HSE06 on r2SCAN geometries gives an O atom (bonded to 2 Ga and 1 Zn; 3.17 Å from the defect) (the lower in coupling of 2 such) at an O vacancy (charge +2; the missing O was bonded to 1 In and 2 Ga; nearest metals In at 2.3 Å, Ga at 2.5 Å, Zn at 2.9 Å, Ga at 3.1 Å and Ga at 3.5 Å) in low-density amorphous structure of InGaZnO4 at 5.53 grams per cubic centimetre (remark: such values missed their lab check; a learned potential made the glass) an oxygen-17 quadrupolar coupling C_Q of 5.36 MHz.